Task: estimate the DD-PBE0 on r2SCAN geometries result for an extra Co atom in densified amorphous SiO2 (mean over cells' lowest sites) (remark: not checked against measurements; the glass is a bond-switching model; charge or spin leaves the guest in some cells; an electronic state is unsure).
Answer: (2+/3+) defect level above the top of the valence band 0.07 eV

Task: estimate the HSE06 hybrid DFT result for nickel on the hafnium site (Ni_Hf) in hafnon (HfSiO4) (charge -1, spin 3/2, about Cs symmetry, nucleus: O with 1 Si at 1.63 Å, 1 Ni at 2.10 Å and 1 Hf at 2.21 Å, 2.1 Å from the atom with the most spin, mean of 2 alike).
Answer: ¹⁷O A-tensor eigenvalue of smallest magnitude -22.5 MHz, principal component of A(¹⁷O) with the second-largest magnitude -22.7 MHz, oxygen-17 hyperfine interaction tensor eigenvalue farthest from zero -38.7 MHz and core-polarisation term of the isotropic ¹⁷O HFCC 3.68 MHz

Q: What does RPBE give for C11b MoSi2 with Cu substituted on Si sites at the (103)[010] symmetric tilt grain boundary (A = 0.99 nm² per solute) (remark: not checked against measurements)?
A: The change in Griffith work of interfacial separation per solute atom (Rice-Wang, negative if embrittling), solute at the energetically preferred site on either fracture surface is 0.76 eV.

Q: What does r2SCAN ΔSCF give for an O atom (neighbours Ga at 1.82 Å (which has 4 O), Ga at 1.87 Å (4 O), In at 2.24 Å (6 O); 2.72 Å from the defect) at an O vacancy holding one H (charge +1; as H on metal; the missing O was bonded to 2 Ga and 1 Zn; nearest metals Ga at 1.6 Å, Zn at 2.6 Å, Ga at 2.7 Å, Ga at 2.9 Å and Ga at 3.1 Å) in amorphous In-Ga-Zn oxide (In:Ga:Zn = 1:2:1) (remark: not checked against measurements; a learned potential made the glass; without the cell's charged background, about 0.2 eV higher per unit of positive charge)?
A: The O 1s BE shift vs. mean O BE of the defect-free film is 0.51 eV.